DFT results

PBEsol predicts that tetragonal Ni3Fe in I4/mmm has an elastic stiffness coefficient c12 of 184.5 GPa, an elastic stiffness coefficient c13 of 179.6 GPa, an elastic stiffness coefficient c33 of 313.6 GPa, an elastic stiffness coefficient c44 of 148.4 GPa, a largest local spin magnetic moment μ_spin of 2.783 Bohr magnetons and a Poisson's ratio (Hill) of 0.293. Measurements on Ni3Fe (Cu3Au type, Pm-3m) find an ordered moment of 2.97 μB (for Fe, ordered, neutron diffraction).